Crystal, System, Method, Remark, Internuclear distance r between the attacked tantalum and the leaving oxygen [Å], "Ta(attacked)–H(attacking, from the molecule) distance [Å]", Distance between the attacking H of the molecule and the transferred H [Å], Distance between the leaving O and the transferred H [Å]
a-Ta2O5, "reaction Ta-O + H2 → Ta-H + H-O of one molecule with one Ta-O bond, at the product geometry, for one 2.05 Å bond chosen as representative, which had 6 O around the attacked Ta and 3 Ta around the leaving O, at 108° and 124° to the bond", r²SCAN+rVV10, a learned potential made the glass; reducing the cations instead may be far more favourable; the attacked bond doesn't fully break, 2.27, 1.87, 3.30, 0.98